Simulation summary

Task: estimate the G0W0@ωB97X-D3(BJ)//ωB97X-D3(BJ) result for gaseous SiOI2 (name: diiodooxosilicon).
Answer: EB of occupied level 7 (numbered from the HOMO, degenerate levels grouped) 12.8 eV, EB of occupied level 8 (numbered from the HOMO, degenerate levels grouped) 13.3 eV and EB of occupied level 9 (numbered from the HOMO, degenerate levels grouped) 16.0 eV

Task: estimate the G0W0@ωB97X-D3(BJ)//ωB97X-D3(BJ) result for gaseous GeMe3(NHtBu) (name: (tert-butylamino)trimethylgermane).
Answer: EB of occupied level 7 (numbered from the HOMO, degenerate levels grouped) 13.7 eV, EB of occupied level 8 (numbered from the HOMO, degenerate levels grouped) 13.9 eV, EB of occupied level 9 (numbered from the HOMO, degenerate levels grouped) 14.3 eV, EB of occupied level 10 (numbered from the HOMO, degenerate levels grouped) 15.1 eV, EB of occupied level 11 (numbered from the HOMO, degenerate levels grouped) 15.9 eV and EB of occupied level 12 (numbered from the HOMO, degenerate levels grouped) 16.5 eV

Task: estimate the G0W0@ωB97X-D3(BJ)//ωB97X-D3(BJ) result for gaseous SnOI (name: iodooxotin) (remark: not checked against measurements).
Answer: EB of occupied level 7 (numbered from the HOMO, degenerate levels grouped) 11.6 eV, EB of occupied level 8 (numbered from the HOMO, degenerate levels grouped) 12.1 eV, EB of occupied level 9 (numbered from the HOMO, degenerate levels grouped) 12.2 eV, EB of occupied level 10 (numbered from the HOMO, degenerate levels grouped) 13.8 eV, EB of occupied level 11 (numbered from the HOMO, degenerate levels grouped) 15.1 eV and EB of occupied level 12 (numbered from the HOMO, degenerate levels grouped) 15.4 eV

Task: estimate the G0W0@ωB97X-D3(BJ)//ωB97X-D3(BJ) result for gaseous SiCl(NMe2)3 (name: chlorotris(dimethylamino)silane).
Answer: EB of occupied level 7 (numbered from the HOMO, degenerate levels grouped) 13.9 eV, EB of occupied level 8 (numbered from the HOMO, degenerate levels grouped) 14.2 eV, EB of occupied level 9 (numbered from the HOMO, degenerate levels grouped) 15.1 eV, EB of occupied level 10 (numbered from the HOMO, degenerate levels grouped) 15.5 eV, EB of occupied level 11 (numbered from the HOMO, degenerate levels grouped) 15.8 eV and EB of occupied level 12 (numbered from the HOMO, degenerate levels grouped) 16.3 eV

Q: What does G0W0@ωB97X-D3(BJ)//ωB97X-D3(BJ) give for gaseous Mo(NtBu)Me (name: (tert-butylimido)(methyl)molybdenum) (remark: not checked against measurements)?
A: The EB of occupied level 7 (numbered from the HOMO, degenerate levels grouped) is 10.0 eV, the EB of occupied level 8 (numbered from the HOMO, degenerate levels grouped) is 10.0 eV, the EB of occupied level 9 (numbered from the HOMO, degenerate levels grouped) is 10.4 eV, the EB of occupied level 10 (numbered from the HOMO, degenerate levels grouped) is 12.2 eV, the EB of occupied level 11 (numbered from the HOMO, degenerate levels grouped) is 12.5 eV and the EB of occupied level 12 (numbered from the HOMO, degenerate levels grouped) is 13.2 eV.

Q: What does G0W0@ωB97X-D3(BJ)//ωB97X-D3(BJ) give for gaseous PtI (name: platinum monoiodide) (remark: not checked against measurements)?
A: The EB of occupied level 7 (numbered from the HOMO, degenerate levels grouped) is 11.6 eV, the EB of occupied level 8 (numbered from the HOMO, degenerate levels grouped) is 12.3 eV and the EB of occupied level 9 (numbered from the HOMO, degenerate levels grouped) is 20.6 eV.

Task: estimate the G0W0@ωB97X-D3(BJ)//ωB97X-D3(BJ) result for gaseous HfCp(NMe2) (name: (cyclopentadienyl)(dimethylamido)hafnium) (remark: not checked against measurements; spin-contaminated).
Answer: EB of occupied level 7 (numbered from the HOMO, degenerate levels grouped) 13.5 eV, EB of occupied level 8 (numbered from the HOMO, degenerate levels grouped) 13.8 eV, EB of occupied level 9 (numbered from the HOMO, degenerate levels grouped) 14.7 eV, EB of occupied level 10 (numbered from the HOMO, degenerate levels grouped) 15.3 eV, EB of occupied level 11 (numbered from the HOMO, degenerate levels grouped) 17.6 eV and EB of occupied level 12 (numbered from the HOMO, degenerate levels grouped) 18.0 eV

Task: estimate the G0W0@ωB97X-D3(BJ)//ωB97X-D3(BJ) result for gaseous MnEt(CO)5 (name: pentacarbonyl(ethyl)manganese) (remark: not checked against measurements).
Answer: EB of occupied level 7 (numbered from the HOMO, degenerate levels grouped) 14.2 eV, EB of occupied level 8 (numbered from the HOMO, degenerate levels grouped) 14.6 eV, EB of occupied level 9 (numbered from the HOMO, degenerate levels grouped) 14.7 eV, EB of occupied level 10 (numbered from the HOMO, degenerate levels grouped) 15.0 eV, EB of occupied level 11 (numbered from the HOMO, degenerate levels grouped) 15.0 eV and EB of occupied level 12 (numbered from the HOMO, degenerate levels grouped) 15.9 eV

Q: What does G0W0@ωB97X-D3(BJ)//ωB97X-D3(BJ) give for gaseous TaCl4(NiPr2) (name: tetrachloro(diisopropylamido)tantalum) (remark: not checked against measurements)?
A: The EB of occupied level 7 (numbered from the HOMO, degenerate levels grouped) is 12.3 eV, the EB of occupied level 8 (numbered from the HOMO, degenerate levels grouped) is 12.8 eV, the EB of occupied level 9 (numbered from the HOMO, degenerate levels grouped) is 12.8 eV, the EB of occupied level 10 (numbered from the HOMO, degenerate levels grouped) is 12.9 eV, the EB of occupied level 11 (numbered from the HOMO, degenerate levels grouped) is 13.2 eV and the EB of occupied level 12 (numbered from the HOMO, degenerate levels grouped) is 13.2 eV.

Task: estimate the G0W0@ωB97X-D3(BJ)//ωB97X-D3(BJ) result for gaseous HfMe(NMe2) (name: (dimethylamido)(methyl)hafnium) (remark: not checked against measurements; the spin-orbit correction may lower a closed shell slightly too much).
Answer: EB of occupied level 7 (numbered from the HOMO, degenerate levels grouped) 14.1 eV, EB of occupied level 8 (numbered from the HOMO, degenerate levels grouped) 15.3 eV, EB of occupied level 9 (numbered from the HOMO, degenerate levels grouped) 15.7 eV, EB of occupied level 10 (numbered from the HOMO, degenerate levels grouped) 16.0 eV, EB of occupied level 11 (numbered from the HOMO, degenerate levels grouped) 20.1 eV and EB of occupied level 12 (numbered from the HOMO, degenerate levels grouped) 21.3 eV

Q: What does G0W0@ωB97X-D3(BJ)//ωB97X-D3(BJ) give for gaseous WOCl2 (name: dichlorooxotungsten) (remark: not checked against measurements; a ground state's spin is unsure)?
A: The EB of occupied level 7 (numbered from the HOMO, degenerate levels grouped) is 12.9 eV, the EB of occupied level 8 (numbered from the HOMO, degenerate levels grouped) is 13.3 eV, the EB of occupied level 9 (numbered from the HOMO, degenerate levels grouped) is 14.0 eV, the EB of occupied level 10 (numbered from the HOMO, degenerate levels grouped) is 14.3 eV, the EB of occupied level 11 (numbered from the HOMO, degenerate levels grouped) is 14.6 eV and the EB of occupied level 12 (numbered from the HOMO, degenerate levels grouped) is 14.7 eV.

Q: What does G0W0@ωB97X-D3(BJ)//ωB97X-D3(BJ) give for gaseous HfCl4(OH2) (name: aquatetrachlorohafnium) (remark: not checked against measurements)?
A: The EB of occupied level 7 (numbered from the HOMO, degenerate levels grouped) is 13.8 eV, the EB of occupied level 8 (numbered from the HOMO, degenerate levels grouped) is 15.3 eV, the EB of occupied level 9 (numbered from the HOMO, degenerate levels grouped) is 17.6 eV, the EB of occupied level 10 (numbered from the HOMO, degenerate levels grouped) is 21.2 eV, the EB of occupied level 11 (numbered from the HOMO, degenerate levels grouped) is 24.4 eV and the EB of occupied level 12 (numbered from the HOMO, degenerate levels grouped) is 24.8 eV.

Task: estimate the G0W0@ωB97X-D3(BJ)//ωB97X-D3(BJ) result for gaseous GeF4(NCMe) (name: (acetonitrile)tetrafluorogermanium).
Answer: EB of occupied level 7 (numbered from the HOMO, degenerate levels grouped) 17.1 eV, EB of occupied level 8 (numbered from the HOMO, degenerate levels grouped) 17.4 eV, EB of occupied level 9 (numbered from the HOMO, degenerate levels grouped) 17.4 eV and EB of occupied level 10 (numbered from the HOMO, degenerate levels grouped) 18.8 eV

Task: estimate the G0W0@ωB97X-D3(BJ)//ωB97X-D3(BJ) result for gaseous WF5(OtBu) (name: (tert-butoxo)pentafluorotungsten) (remark: not checked against measurements).
Answer: EB of occupied level 7 (numbered from the HOMO, degenerate levels grouped) 14.9 eV, EB of occupied level 8 (numbered from the HOMO, degenerate levels grouped) 15.0 eV, EB of occupied level 9 (numbered from the HOMO, degenerate levels grouped) 15.0 eV, EB of occupied level 10 (numbered from the HOMO, degenerate levels grouped) 15.3 eV, EB of occupied level 11 (numbered from the HOMO, degenerate levels grouped) 15.7 eV and EB of occupied level 12 (numbered from the HOMO, degenerate levels grouped) 16.2 eV

Q: What does G0W0@ωB97X-D3(BJ)//ωB97X-D3(BJ) give for gaseous Hf(SiMe3)(OMe)3 (name: trimethoxo(trimethylsilyl)hafnium) (remark: not checked against measurements)?
A: The EB of occupied level 7 (numbered from the HOMO, degenerate levels grouped) is 13.8 eV, the EB of occupied level 8 (numbered from the HOMO, degenerate levels grouped) is 14.8 eV, the EB of occupied level 9 (numbered from the HOMO, degenerate levels grouped) is 15.2 eV, the EB of occupied level 10 (numbered from the HOMO, degenerate levels grouped) is 15.4 eV, the EB of occupied level 11 (numbered from the HOMO, degenerate levels grouped) is 15.5 eV and the EB of occupied level 12 (numbered from the HOMO, degenerate levels grouped) is 15.8 eV.

Task: estimate the G0W0@ωB97X-D3(BJ)//ωB97X-D3(BJ) result for gaseous GeMe3(NMe2) (name: (dimethylamino)trimethylgermane).
Answer: EB of occupied level 7 (numbered from the HOMO, degenerate levels grouped) 14.3 eV, EB of occupied level 8 (numbered from the HOMO, degenerate levels grouped) 15.0 eV, EB of occupied level 9 (numbered from the HOMO, degenerate levels grouped) 15.1 eV, EB of occupied level 10 (numbered from the HOMO, degenerate levels grouped) 15.3 eV and EB of occupied level 11 (numbered from the HOMO, degenerate levels grouped) 16.7 eV

Q: What does G0W0@ωB97X-D3(BJ)//ωB97X-D3(BJ) give for gaseous GeMe2(NMe2) (name: (dimethylamido)dimethylgermanium) (remark: not checked against measurements)?
A: The EB of occupied level 7 (numbered from the HOMO, degenerate levels grouped) is 11.4 eV, the EB of occupied level 8 (numbered from the HOMO, degenerate levels grouped) is 13.0 eV, the EB of occupied level 9 (numbered from the HOMO, degenerate levels grouped) is 13.9 eV, the EB of occupied level 10 (numbered from the HOMO, degenerate levels grouped) is 14.2 eV, the EB of occupied level 11 (numbered from the HOMO, degenerate levels grouped) is 14.8 eV and the EB of occupied level 12 (numbered from the HOMO, degenerate levels grouped) is 15.1 eV.

Task: estimate the G0W0@ωB97X-D3(BJ)//ωB97X-D3(BJ) result for gaseous GeHI2 (name: diiodogermyl radical) (remark: not checked against measurements).
Answer: EB of occupied level 7 (numbered from the HOMO, degenerate levels grouped) 12.0 eV, EB of occupied level 8 (numbered from the HOMO, degenerate levels grouped) 12.3 eV, EB of occupied level 9 (numbered from the HOMO, degenerate levels grouped) 12.8 eV, EB of occupied level 10 (numbered from the HOMO, degenerate levels grouped) 16.8 eV, EB of occupied level 11 (numbered from the HOMO, degenerate levels grouped) 17.4 eV and EB of occupied level 12 (numbered from the HOMO, degenerate levels grouped) 21.2 eV

Q: What does G0W0@ωB97X-D3(BJ)//ωB97X-D3(BJ) give for gaseous C5F12 (name: perfluoropentane)?
A: The EB of occupied level 7 (numbered from the HOMO, degenerate levels grouped) is 17.2 eV, the EB of occupied level 8 (numbered from the HOMO, degenerate levels grouped) is 17.5 eV, the EB of occupied level 9 (numbered from the HOMO, degenerate levels grouped) is 17.9 eV, the EB of occupied level 10 (numbered from the HOMO, degenerate levels grouped) is 18.2 eV and the EB of occupied level 11 (numbered from the HOMO, degenerate levels grouped) is 19.8 eV.

Q: What does G0W0@ωB97X-D3(BJ)//ωB97X-D3(BJ) give for gaseous HfOCl2 (name: dichlorooxohafnium) (remark: not checked against measurements)?
A: The EB of occupied level 7 (numbered from the HOMO, degenerate levels grouped) is 12.8 eV, the EB of occupied level 8 (numbered from the HOMO, degenerate levels grouped) is 13.3 eV, the EB of occupied level 9 (numbered from the HOMO, degenerate levels grouped) is 13.8 eV, the EB of occupied level 10 (numbered from the HOMO, degenerate levels grouped) is 24.7 eV, the EB of occupied level 11 (numbered from the HOMO, degenerate levels grouped) is 24.8 eV and the EB of occupied level 12 (numbered from the HOMO, degenerate levels grouped) is 26.9 eV.

Task: estimate the G0W0@ωB97X-D3(BJ)//ωB97X-D3(BJ) result for gaseous IrOF4 (name: tetrafluorooxoiridium) (remark: not checked against measurements).
Answer: EB of occupied level 7 (numbered from the HOMO, degenerate levels grouped) 15.8 eV, EB of occupied level 8 (numbered from the HOMO, degenerate levels grouped) 16.6 eV, EB of occupied level 9 (numbered from the HOMO, degenerate levels grouped) 16.8 eV, EB of occupied level 10 (numbered from the HOMO, degenerate levels grouped) 17.6 eV, EB of occupied level 11 (numbered from the HOMO, degenerate levels grouped) 18.1 eV and EB of occupied level 12 (numbered from the HOMO, degenerate levels grouped) 18.7 eV

Q: What does G0W0@ωB97X-D3(BJ)//ωB97X-D3(BJ) give for gaseous ReO(OMe) (name: methoxooxorhenium) (remark: not checked against measurements)?
A: The EB of occupied level 7 (numbered from the HOMO, degenerate levels grouped) is 13.4 eV, the EB of occupied level 8 (numbered from the HOMO, degenerate levels grouped) is 13.7 eV, the EB of occupied level 9 (numbered from the HOMO, degenerate levels grouped) is 16.6 eV, the EB of occupied level 10 (numbered from the HOMO, degenerate levels grouped) is 17.3 eV, the EB of occupied level 11 (numbered from the HOMO, degenerate levels grouped) is 23.2 eV and the EB of occupied level 12 (numbered from the HOMO, degenerate levels grouped) is 28.5 eV.

Task: estimate the G0W0@ωB97X-D3(BJ)//ωB97X-D3(BJ) result for gaseous Zr(NH2)(NMe2) (name: amido(dimethylamido)zirconium) (remark: not checked against measurements; a ground state's spin is unsure; spin-contaminated).
Answer: EB of occupied level 7 (numbered from the HOMO, degenerate levels grouped) 13.3 eV, EB of occupied level 8 (numbered from the HOMO, degenerate levels grouped) 14.0 eV, EB of occupied level 9 (numbered from the HOMO, degenerate levels grouped) 15.2 eV, EB of occupied level 10 (numbered from the HOMO, degenerate levels grouped) 15.5 eV, EB of occupied level 11 (numbered from the HOMO, degenerate levels grouped) 15.8 eV and EB of occupied level 12 (numbered from the HOMO, degenerate levels grouped) 19.9 eV

Q: What does G0W0@ωB97X-D3(BJ)//ωB97X-D3(BJ) give for gaseous VO(OMe) (name: methoxooxovanadium) (remark: not checked against measurements)?
A: The EB of occupied level 7 (numbered from the HOMO, degenerate levels grouped) is 21.9 eV, the EB of occupied level 8 (numbered from the HOMO, degenerate levels grouped) is 26.8 eV and the EB of occupied level 9 (numbered from the HOMO, degenerate levels grouped) is 30.1 eV.